Calculations on HfO12Sn3Zn4 (P-1, #2) with PBEsol yield an electron effective mass of 0.22 m_e.
With PBEsol, we obtain for CdGa2Se2 (R-3m) an electron effective mass of 0.13 m_e.
With r2SCAN+D3(BJ)-ATM, we obtain for MgGeN2 (I-42d) an electron effective mass of 0.25 m_e.
Calculations on GeIn2S6Si (Cm, #8) with SG4 yield an electron effective mass of 0.39 m_e.
With r²SCAN, we obtain for BaPb2S3 (Immm, #71) (remark: doubtful) an electron effective mass of 0.28 m_e.
Calculations on In2S2Te (Cc, #9) with r²SCAN yield an electron effective mass of 0.22 m_e.
Calculations on BiOSe (I4/mmm, #139) with HSE06 yield an electron effective mass of 0.28 m_e.
With r²SCAN, we obtain for Ag2HgSSiTe3 (Cm, #8) an electron effective mass of 0.14 m_e.
With r²SCAN, we obtain for Na2Ag2ThS4 (C2/m) an electron effective mass of 0.35 m_e.
Calculations on K2Li2SSe (P4mm, #99) with PBEsol yield an electron effective mass of 0.30 m_e.
With r2SCAN+D3(BJ)-ATM, we obtain for AlLa2O6Sc (P-6m2, #187) an electron effective mass of 0.59 m_e.
With r²SCAN, we obtain for HfMgO6Sc2 (R3, #146) (remark: doubtful) an electron effective mass of 2.31 m_e.